tetragonal CoNiSr2O6 in P4/mmm, tetragonal, -2.4% biaxial strain in the (100) plane by DFT-PBEsol -> magnetic moment 0.35 μB/atom
Cd2MgWO6 in I4/m, on the lattice of Sr2MgWO6 by DFT-PBE -> lowest optical phonon at the zone centre (negative if imaginary) -176.5 cm⁻¹, mean electronic relative permittivity 6.189, long-wavelength refractive index (mean over directions) 2.488